DFT results

crystal & space group & method & K0 [GPa] \\
\hline
Zn2Hg4TeSe5 & Cm & SevenNet-0 (machine-learned potential) & 43 \\
Ca2MgS3 & P-3m1 & PET-OMAD-S (machine-learned potential) & 64 \\
PtFe2Ni & R-3m & PBEsol & 222 \\
monoclinic GaHfInN4Zn & Pm & PBEsol & 151 \\
cubic barium aluminum niobate & Fm-3m & PBEsol & 173 \\
tetragonal AsAuCu2Se4 & I-42m & MACE-MPA-0 (machine-learned potential) & 52 \\
rhombohedral Ba2Cu3 & R-3m & PBEsol & 33 \\
cubic AgCu4Y & F-43m & HSE06 & 100 \\